- amorphous In-Ga oxide (In:Ga = 1:5), O atom (neighbours Ga at 1.80 Å (which has 4 O), Ga at 1.95 Å (5 O), Ga at 2.12 Å (4 O); 2.65 Å from the defect) at an O vacancy holding one H (charge 0; as H on metal; the missing O was bonded to 1 In and 2 Ga; nearest metals Ga at 1.8 Å, Ga at 2.2 Å, In at 2.2 Å, Ga at 2.9 Å and Ga at 3.3 Å): r²SCAN (remark: a learned potential made the glass; it may ionize in a larger cell; this form is never the stable one in HSE06) net s spin on the atom (in its PAW sphere) 0.004 electrons, net p spin on the atom (in its PAW sphere) 0.036 electrons
- amorphous Ga-Zn oxide (Ga:Zn = 1:2), Zn atom (neighbours O at 1.95, 1.97 and 2.02 Å; nearest metal Zn at 2.59 Å; 1.95 Å from the defect) with the most spin in its sphere at an O vacancy holding one H (charge 0; as H on metal; the missing O was bonded to 1 Ga and 3 Zn; nearest metals Zn at 1.7 Å, Zn at 2.0 Å, Zn at 2.1 Å, Ga at 2.2 Å and Zn at 3.3 Å): HSE06 on r2SCAN geometries (remark: a learned potential made the glass; this form is never the stable one in HSE06) net s spin on the atom (in its PAW sphere) 0.072 electrons, net p spin on the atom (in its PAW sphere) 0.059 electrons, net d spin on the atom (in its PAW sphere) 0.002 electrons
- a-GaZnO (Ga:Zn = 2:1), Zn atom (neighbours O at 1.91, 2.00 and 2.02 Å; nearest metal Ga at 2.70 Å; 3.17 Å from the defect) at an O vacancy holding one H (charge 0; as H on metal; the missing O was bonded to 2 Ga and 1 Zn; nearest metals Ga at 1.8 Å, Zn at 2.0 Å, Ga at 2.4 Å, Ga at 2.6 Å and Zn at 3.2 Å): r²SCAN (remark: a learned potential made the glass; it may ionize in a larger cell; this form is never the stable one in HSE06) net s spin on the atom (in its PAW sphere) 0.034 electrons, net p spin on the atom (in its PAW sphere) 0.040 electrons, net d spin on the atom (in its PAW sphere) 0.019 electrons
- amorphous In-Ga-Zn-O (In:Ga:Zn = 3:1:1), In atom (neighbours O at 2.06, 2.07, 2.12, 2.12 and 2.40 Å; nearest metal Ga at 3.17 Å; 3.98 Å from the defect) at an O vacancy with one H 2.4 Å away (charge 0; as H on metal; the missing O was bonded to 3 In and 1 Ga; the metals nearest to the vacant site are Ga at 1.6 Å, In at 2.3 Å, In at 2.5 Å, In at 3.6 Å and Ga at 3.8 Å): r²SCAN (remark: a learned potential made the glass; it may ionize in a larger cell; this form is never the stable one in HSE06) net s spin on the atom (in its PAW sphere) 0.005 electrons, net p spin on the atom (in its PAW sphere) 0.003 electrons, net d spin on the atom (in its PAW sphere) 0.000 electrons